Relaxed structures from a DFT study of W on In's site in InAlP2 (P-4m2)

They can include metastable forms and reference structures, such as a clean host or a free molecule. Learned potentials proposed many of the starting structures, and made any amorphous part.

A periodic cell (Al12In11P24W, net moment 1 μB), relaxed in DD-RSH-CAM:
48
Lattice="-4.0164 -8.0328 -5.6938 4.0164 -8.0328 5.6938 -8.0328 4.0164 5.6938" pbc="T T T"
Al -6.025 -6.05 -2.884
P -2.013 -12.019 -1.582
P -6.015 -8.04 -1.572
P -2.005 -8.039 -1.565
P -6.017 -4.039 -1.588
P -2.002 -4.038 -1.582
In -4.009 -12.045 -0.01
In -4.012 -8.043 -0.001
In -8.043 -4.02 -0.032
In -4.006 -4.02 -0.023
P -0.007 -14.203 1.437
P 0.003 -1.859 1.437
P -8.015 -6.022 1.532
P -4.002 -6.024 1.539
P -8.025 -2.017 1.539
P -4.016 -2.013 1.535
P -4.024 -10.051 1.566
P 0.018 -10.054 1.554
P 0.034 -6.017 1.552
Al -1.997 -10.046 2.838
Al -10.035 -6.001 2.803
Al -6.011 -6.026 2.837
Al -1.987 -6.026 2.832
Al -10.048 -2.032 2.812
Al -6.019 -2.013 2.833
Al -1.997 -1.994 2.807
Al -6.038 -10.043 2.869
P -6.016 -8.024 4.136
P -1.986 -8.033 4.126
P -6.021 -4.018 4.13
P -1.989 -4.004 4.107
P -6.021 -0.009 4.129
P -6.156 -12.05 4.23
P 2.14 -8.026 4.215
In -8.035 -8.061 5.687
In -4 -8.037 5.686
In 0.031 -8.024 5.688
In -8.026 -4.021 5.692
In -4 -4.014 5.672
In -8.027 0.032 5.69
In -4.009 -0.001 5.679
P -4.011 -6.023 7.234
P -4.003 -2.01 7.235
P -0.026 -6.013 7.251
Al -6 -6.025 8.549
Al -2.032 -6.023 8.56
Al -5.991 -1.997 8.553
W -4.024 -4.014 11.365

A periodic cell (Al12In11P24W, charge -3), relaxed in DD-RSH-CAM:
48
Lattice="-4.0164 -8.0328 -5.6938 4.0164 -8.0328 5.6938 -8.0328 4.0164 5.6938" pbc="T T T"
Al -5.947 -6.046 -2.855
Al -2.027 -10.02 -2.836
Al -2.025 -6.025 -2.833
P -1.979 -12.064 -1.574
P -1.958 -3.995 -1.551
P -6.01 -8.03 -1.516
P -1.987 -8.025 -1.514
P -5.994 -4.025 -1.541
In -8.11 -3.998 -0.073
In -3.968 -12.081 0.005
In -3.997 -8.052 0.037
In -8.05 -8.01 0.002
In 0.015 -8.035 0.045
W -12.036 -4.015 0.017
In -3.97 -3.989 0
In -0.012 -12.147 0.07
In 0.014 -3.905 0.081
P 0.034 -14.26 1.505
P -8.045 -5.988 1.549
P 0.031 -1.79 1.513
P -3.994 -10.076 1.584
P 0.024 -10.056 1.57
P -4.004 -6.013 1.565
P 0.025 -6.008 1.568
P -8.044 -2.025 1.562
P -3.989 -1.987 1.578
Al -6.041 -6.031 2.843
Al -6.026 -1.99 2.835
Al -1.944 -1.974 2.838
Al -6.045 -10.084 2.868
Al -1.976 -10.046 2.866
Al -1.984 -6.043 2.859
P -6.06 -8.043 4.131
P -6.03 -4.013 4.131
P -1.969 -4.018 4.127
P -6.044 0.018 4.132
P -6.217 -12.051 4.194
P -1.999 -8.041 4.171
P 2.214 -8.033 4.219
In -4.041 -8.054 5.686
In 0.104 -8.026 5.659
In -3.998 -4.022 5.67
P -4.01 -6.031 7.223
P -4.012 -2.01 7.224
P 0.035 -6.043 7.278
Al -2.011 -5.986 8.546
Al -5.982 -5.979 8.573
Al -5.99 -2.059 8.573

A periodic cell (Al12In11P24W, charge -1, net moment 2 μB), relaxed in DD-RSH-CAM:
48
Lattice="-4.0164 -8.0328 -5.6938 4.0164 -8.0328 5.6938 -8.0328 4.0164 5.6938" pbc="T T T"
Al -6.001 -6.046 -2.861
Al -2.021 -10.021 -2.847
Al -2.025 -6.034 -2.845
P -1.997 -12.05 -1.568
P -6.028 -4.028 -1.563
P -1.988 -4.011 -1.559
P -6.022 -8.032 -1.542
P -2.005 -8.031 -1.535
In -8.106 -4.013 -0.058
In -0.008 -12.13 0.045
In -4.015 -8.045 0.017
In 0.004 -8.035 0.02
In -4.005 -4.006 -0.015
In 0.001 -3.925 0.051
P 0.008 -14.237 1.507
P -8.045 -6.006 1.54
P -8.046 -2.024 1.545
P 0.011 -1.818 1.512
P -4.017 -10.061 1.57
P 0.011 -10.058 1.554
P -4.014 -6.018 1.552
P 0.018 -6.008 1.552
P -4.011 -2 1.551
Al -1.994 -10.045 2.848
Al -6.037 -6.031 2.838
Al -1.994 -6.035 2.842
Al -6.032 -1.999 2.832
Al -1.984 -1.984 2.832
Al -6.052 -10.06 2.855
P -6.047 -8.038 4.132
P -1.998 -8.037 4.146
P -6.037 -4.015 4.124
P -1.989 -4.014 4.116
P -6.046 0.006 4.132
P -6.196 -12.055 4.173
P 2.16 -8.031 4.175
In -4.027 -8.047 5.68
In 0.07 -8.031 5.66
W 4.002 -8.03 5.688
In -4.011 -4.016 5.664
In 0.018 -4.029 5.689
In -4.033 0.012 5.684
P -4.019 -6.026 7.217
P -4.02 -2.01 7.221
P 0.001 -6.035 7.253
Al -6.001 -6.011 8.548
Al -2.029 -6.013 8.537
Al -6.002 -2.022 8.55

A periodic cell (Al12In11P24W, charge -1), relaxed in DD-RSH-CAM:
48
Lattice="-4.0164 -8.0328 -5.6938 4.0164 -8.0328 5.6938 -8.0328 4.0164 5.6938" pbc="T T T"
Al -2.036 -10.03 -2.884
Al -6.003 -6.04 -2.882
Al -2.042 -6.033 -2.879
P -2.004 -12.032 -1.572
P -6.023 -8.039 -1.564
P -2.007 -8.034 -1.561
P -6.026 -4.033 -1.57
P -2.008 -4.031 -1.564
In -4 -12.059 -0.004
In -0.001 -12.092 0.022
In -4.017 -8.042 0.003
In -0.003 -8.033 0.012
In -8.07 -4.016 -0.032
In -4.016 -4.01 -0.01
In -0.001 -3.97 0.022
P -0.011 -14.215 1.442
P -0.004 -1.847 1.441
P -8.034 -6.019 1.543
P -4.013 -6.022 1.55
P -8.039 -2.014 1.549
P -4.021 -10.054 1.566
P 0.016 -10.048 1.562
P 0.023 -6.016 1.563
P -4.025 -2.01 1.555
Al -1.998 -10.047 2.845
Al -6.03 -6.029 2.841
Al -1.994 -6.027 2.842
Al -6.034 -2.005 2.842
Al -1.985 -1.997 2.809
Al -6.036 -10.062 2.877
Al 2.023 -10.024 2.876
Al 2.028 -6.04 2.877
P -6.026 -8.029 4.136
P -1.996 -8.034 4.135
P -6.031 -4.019 4.133
P -1.993 -4.007 4.121
P -6.032 0 4.133
P -6.174 -12.045 4.237
P 2.15 -8.03 4.233
In -4.014 -8.038 5.69
In 0.043 -8.032 5.682
W 4.007 -8.032 5.686
In -4.009 -4.014 5.683
In -4.021 0.003 5.685
P -4.016 -6.025 7.241
P -4.01 -2.006 7.242
P -0.018 -6.024 7.256
Al -2.023 -6 8.568

A periodic cell (Al12In11P24W, charge -2, net moment 3 μB), relaxed in DD-RSH-CAM:
48
Lattice="-4.0164 -8.0328 -5.6938 4.0164 -8.0328 5.6938 -8.0328 4.0164 5.6938" pbc="T T T"
P -3.995 -6.255 -4.179
Al -2.046 -10.029 -2.856
Al -5.972 -6.044 -2.874
Al -2.037 -6.026 -2.852
P -1.986 -12.061 -1.57
P -6.022 -4.022 -1.567
P -1.978 -4.001 -1.556
P -6.023 -8.033 -1.543
P -1.996 -8.031 -1.548
In -4.004 -8.041 -0.001
In -0.004 -8.033 0.023
In -8.1 -4.007 -0.049
In -4.001 -4.007 -0.021
In -0.011 -12.172 0.078
In -0.01 -3.89 0.09
P 0.007 -10.06 1.541
P -8.053 -6.007 1.541
P -4.019 -6.021 1.55
P 0.011 -6.009 1.549
P -8.047 -2.014 1.546
P 0.002 -1.767 1.518
P -4.014 -10.054 1.555
P -4.012 -2.006 1.558
Al -1.994 -10.041 2.845
Al -6.044 -6.032 2.841
Al -1.998 -6.049 2.846
Al -6.036 -1.99 2.84
Al -1.968 -1.987 2.822
Al -6.045 -10.058 2.853
Al 2.015 -10.022 2.864
Al 2.02 -6.05 2.866
P -6.132 -12.045 4.146
P -6.062 -8.038 4.134
P -6.037 -4.013 4.128
P -1.992 -4.026 4.116
P -6.058 0.012 4.144
P -2 -8.043 4.157
P 2.106 -8.037 4.16
In -4.037 -8.038 5.679
In 0.082 -8.034 5.677
In -4.006 -4.023 5.669
In 0.024 -4.032 5.681
In -4.032 0.009 5.685
P -4.025 -6.025 7.23
P -4.024 -2.016 7.223
P 0.011 -6.032 7.254
Al -2.019 -6.008 8.542
W -4.025 -4.011 11.334

A periodic cell (Al12In11P24W, charge -2, net moment 1 μB), relaxed in DD-RSH-CAM:
48
Lattice="-4.0164 -8.0328 -5.6938 4.0164 -8.0328 5.6938 -8.0328 4.0164 5.6938" pbc="T T T"
Al -2.046 -10.027 -2.863
Al -5.979 -6.043 -2.871
Al -2.047 -6.028 -2.859
P -1.996 -12.054 -1.58
P -6.022 -4.027 -1.562
P -1.993 -4.008 -1.565
P -6.023 -8.036 -1.545
P -2.008 -8.03 -1.542
In -8.101 -4.008 -0.051
In -0.011 -12.124 0.039
In -4.016 -8.047 0.015
In -0.001 -8.034 0.021
In -4.005 -4 -0.013
In -0.003 -3.936 0.045
P 0.004 -14.24 1.472
P -8.05 -6.007 1.546
P 0.006 -1.817 1.473
P -4.015 -10.067 1.568
P 0.014 -10.052 1.557
P -4.015 -6.017 1.551
P 0.018 -6.014 1.558
P -8.052 -2.017 1.554
P -4.01 -2.001 1.561
Al -1.993 -10.047 2.846
Al -6.041 -6.031 2.836
Al -1.995 -6.035 2.842
Al -6.036 -1.997 2.832
Al -1.967 -1.988 2.819
Al -6.048 -10.078 2.863
P -6.047 -8.039 4.124
P -2.004 -8.038 4.139
P -6.035 -4.015 4.126
P -1.987 -4.014 4.119
P -6.046 0.01 4.123
P -6.199 -12.049 4.205
P 2.174 -8.034 4.217
In -4.031 -8.048 5.679
In 0.066 -8.03 5.665
In -4.009 -4.018 5.673
In 0.027 -4.038 5.687
In -4.035 0.015 5.682
P -4.018 -6.033 7.22
P -4.018 -2.004 7.222
P 0.007 -6.032 7.262
Al -2.023 -5.99 8.549
Al -6.001 -5.99 8.563
Al -6.004 -2.047 8.566
W -4.018 -4.015 11.383

A periodic cell (Al12In11P24W, net moment 3 μB), relaxed in DD-RSH-CAM:
48
Lattice="-4.0164 -8.0328 -5.6938 4.0164 -8.0328 5.6938 -8.0328 4.0164 5.6938" pbc="T T T"
Al -2 -10.02 -2.833
Al -6.03 -6.041 -2.84
Al -2.001 -6.041 -2.832
P -2.001 -12.051 -1.562
P -2.016 -4.018 -1.556
P -6.025 -8.031 -1.536
P -2.005 -8.032 -1.526
P -6.062 -4.026 -1.549
In -4.002 -12.054 0.001
In 0.005 -12.124 0.008
In -4.018 -8.041 0.024
In 0.009 -8.034 0.021
In -8.123 -4.015 -0.027
In -4.031 -4.012 -0.003
In -0.007 -3.938 0.009
W -0.019 0.006 0.011
P 0.006 -14.198 1.543
P 0.009 -10.078 1.548
P -8.041 -6.013 1.544
P 0.017 -5.989 1.544
P -8.042 -2.013 1.54
P 0.01 -1.858 1.536
P -4.016 -10.058 1.572
P -4.012 -6.019 1.558
P -4.014 -2.001 1.55
Al -6.05 -10.047 2.839
Al -6.03 -6.026 2.842
Al -1.991 -6.025 2.842
Al -6.033 -2.004 2.836
Al -2.006 -1.985 2.848
Al -1.997 -10.052 2.85
P -6.028 -8.04 4.131
P -1.959 -8.036 4.137
P 2.158 -8.039 4.139
P -6.035 -4.014 4.129
P -1.984 -4.009 4.12
P -6.044 0.008 4.128
P -6.198 -12.056 4.152
In -3.998 -8.045 5.667
In 0.084 -8.033 5.678
In -4.008 -4.013 5.66
In -4.035 0.013 5.685
P -4.019 -6.027 7.205
P -0.001 -6.03 7.248
P -4.017 -2.008 7.215
Al -6 -6.038 8.526
Al -2.035 -6.025 8.519
Al -5.999 -2.005 8.529
